When a Mg substitutional on Zn in BaLaZn₂Si₂ in P3̄m1 (1 in 8) is calculated with vdW-DF2 (remark: doubtful: it includes the strain energy of another functional's geometry), the substitution energy E_sub is 0.38 eV.
We ran r²SCAN+SOC on a Sb substitutional on Nb (site 2 of 2) in Ca₂Nb₃O₈ in C2/m (1 in 6) (remark: doubtful: the average over energy may be far from the value at the Fermi level itself, and can even change the other way) and found that its mean density of states in a window of roughly ±0.4 eV centred on EF is 0.201 states/eV per atom.
When Ni substituting for Ir (next to 10 Ir and 2 Ti) in TiIr7 in Fm-3m (1 in 28) is calculated with PET-OMat-S (machine-learned potential), the substitution energy E_sub is 0.30 eV.
We ran BEEF-vdW on a (10-11) film of AlP3 (about 10 Å thick, with In for the outermost Al) and found that its VBM depth below vacuum is 4.28 eV.
We ran mBEEF on Sb substituting for Se (2-fold site) in Ag2TeSe4 in Pbam (1 in 16) (remark: doubtful: the cells may differ in a second way, such as a distortion that only some of them made, so their differences needn't come from the stated change) and found that its mean density of states in a window of roughly ±0.4 eV centred on EF is 0.398 states/eV per atom.
We ran DFT-r2SCAN on a Cd substitutional on In in Y₂Sc₃InN₆ in P4mm (1 in 4) (remark: doubtful) and found that its substitution energy E_sub is 1.30 eV.
When BaCaN₄ in C2 is calculated with DFT-PBEsol, the computed VBM–CBM gap is 0.00 eV.
We ran r²SCAN+D3(BJ) on an atomically thin sheet of Ni₂TeSe₃ in R3̄m (1 layer) and found that its work function Φ is 4.84 eV.